| crystal | case | method | remark | result |
|---|---|---|---|---|
| gas-phase reaction C6H5NH2 + cyclo[NHSiH2NHSiH2] → C6H5NHSiH2NHSiH2NH2 | second reactant: a molecular model of a silazane ring of two Si; surface modeled: silicon nitride | ωB97X-D3(BJ) | a structure keeps a stray imaginary mode | entropy of activation at 298 K and 1 bar (singlet pathway, from separated reactants) -179.0 J/(mol K); ZPE contribution to ΔH‡ relative to the separated reactants on the singlet surface -1.6 kJ mol⁻¹ |
| Li-Ga codoped zincblende ZnO with 4.17% and 4.17% of the cations replaced, respectively | 0 GPa, Zn44Li2Ga2O48 quasirandom supercell, single configuration | HSE06 on r2SCAN+rVV10 geometries | not checked against measurements | valence band edge relative to the wurtzite VBM, with levels aligned at the anions 0.09 eV; ΔCBM vs. wurtzite, anion alignment -0.15 eV |